| crystal | space group | case | functional | result |
|---|---|---|---|---|
| GeSiO4 | Cmmm | -0.8% biaxial strain in the (001) plane | rigid-ion Morse (force field) | lowest optical phonon at the zone centre (negative if imaginary) 178.6 cm⁻¹ |
| Na2K2OI2 | I4/mmm | - | DFT-PBEsol | lowest optical phonon at the zone centre (negative if imaginary) 15.51 cm⁻¹; mean electronic relative permittivity 3.227; long-wavelength refractive index (mean over directions) 1.796 |
| fluorite-type Ga2Pt | Fm-3m | +1.6% biaxial strain in the (001) plane, other dimensions held | SevenNet-0 (machine-learned potential) | lowest optical phonon at the zone centre (negative if imaginary) 119.1 cm⁻¹ |
| TiTa3Nb2C3 | Cm | - | PET-OMat-S (machine-learned potential) | lowest optical phonon at the zone centre (negative if imaginary) 114.7 cm⁻¹ |
| Gd2O2Se | P-3m1 | - | DFT-PBEsol | lowest optical phonon at the zone centre (negative if imaginary) 103.0 cm⁻¹ |
| moncheite (platinum ditelluride) | - | - | MACE-MPA-0 (machine-learned potential) | lowest optical phonon at the zone centre (negative if imaginary) 101.2 cm⁻¹ |
| ordered Hg0.5Zn0.5S0.75Se0.25 | P3m1 | - | DFT-r2SCAN | lowest optical phonon at the zone centre (negative if imaginary) 22.98 cm⁻¹ |
| AlB5P6 | P-6m2 | - | PBE+D3(BJ) | lowest optical phonon at the zone centre (negative if imaginary) -432.9 cm⁻¹ |
| breithauptite (nickel antimonide) | - | -1% uniaxial strain along [0001] | DFT-r2SCAN | lowest optical phonon at the zone centre (negative if imaginary) 129.9 cm⁻¹ |
| hcp cadmium metal | P63/mmc | -1% biaxial strain in the (0001) plane | AM05 | lowest optical phonon at the zone centre (negative if imaginary) 50.72 cm⁻¹ |
| Co6WTa | Fm-3m | - | MACE-MPA-0 (machine-learned potential) | lowest optical phonon at the zone centre (negative if imaginary) 73.35 cm⁻¹ |
| ordered AlSb0.5As0.5 | P-4m2 | - | DFT (LDA) | lowest optical phonon at the zone centre (negative if imaginary) 76.96 cm⁻¹ |